Computed values

formula; symmetry; case; method; remark; maximum host-atom displacement [Å]
B₅N₂PAs₂; Cm; neutral boron monovacancy (site 4 of 5), 30-atom supercell; r2SCAN meta-GGA; -; 0.638
CaInVF₆; P312; neutral fluorine monovacancy, 27-atom supercell; DFT (PBEsol); -; 0.631
NiNb2S6; C2/m; neutral Nb interstitial, 27-atom cell; r²SCAN+rVV10; -; 0.125
K₂RuF₆; P3̄m1; neutral oxygen in an interstitial position, 27-atom supercell; r2SCAN meta-GGA; -; 1.073
As2SSe2; P-1; neutral Li interstitial, 50-atom cell; rVV10; -; 1.007
PtPbAsO₆; P312; neutral lithium in an interstitial position, 27-atom supercell; r2SCAN meta-GGA; -; 0.224
Fe₇Pt; Im3̄m; neutral nitrogen in an interstitial position, 32-atom supercell; r2SCAN meta-GGA; -; 0.331
ordered AlSb₀.₇₅P₀.₂₅; P4̄3m; neutral aluminum self-interstitial, 32-atom supercell; DFT (PBEsol); -; 0.201
NbMo₈; I4/mmm; neutral carbon in an interstitial position, 27-atom supercell; r2SCAN meta-GGA; -; 0.324
In₅NAs₄; I4̄; neutral indium monovacancy (next to 1 N), 30-atom supercell; r2SCAN meta-GGA; -; 1.345
Ga₆AsSb₅; C2; neutral fluorine in an interstitial position, 36-atom supercell; r2SCAN meta-GGA; -; 0.331
ordered Ga₁.₅Al₀.₅NAs; Cm; neutral aluminum self-interstitial, 32-atom supercell; r2SCAN meta-GGA; -; 1.335
BaTiAs₂O₈; P3̄; neutral titanium self-interstitial, 36-atom supercell; r2SCAN meta-GGA; -; 1.197
CaLa₃In₁₂; P4/mmm; neutral lanthanum self-interstitial, 32-atom supercell; r2SCAN meta-GGA; doubtful: a label or description may not fit the structure that was computed; 3.168
MgCd₄ZnS₆; Pm; neutral fluorine in an interstitial position, 24-atom supercell; r2SCAN meta-GGA; -; 0.363
body-centered cubic sodium; -; neutral monovacancy, 32-atom supercell; r2SCAN meta-GGA; -; 0.215
Na₂MoF₆; P3̄1m; neutral fluorine self-interstitial, 27-atom supercell; r2SCAN meta-GGA; -; 2.494
CdHgZn6Te8; Cm; neutral Zn interstitial, 32-atom cell; r2SCAN meta-GGA; -; 2.714
Y₄Co₃Zn; Pmm2; neutral zinc antisite on the cobalt site (site 2 of 3), 32-atom supercell; r2SCAN meta-GGA; -; 0.084
ordered Cd₀.₅Zn₀.₅Se; I4̄2d; neutral selenium self-interstitial, 32-atom supercell; HSE06 hybrid DFT; -; 1.127
CaMgIn; I4/mmm; neutral oxygen in an interstitial position, 30-atom supercell; r2SCAN meta-GGA; -; 0.217
Y₂Pt₃AuAl₄; P4̄m2; neutral gold self-interstitial, 30-atom supercell; r2SCAN meta-GGA; -; 2.347
NaHgBiF₆; P3; neutral fluorine self-interstitial, 27-atom supercell; HSE06 hybrid DFT; -; 1.234
CsMnBiCl₆; P312; neutral chlorine self-interstitial, 27-atom supercell; r2SCAN meta-GGA; -; 1.073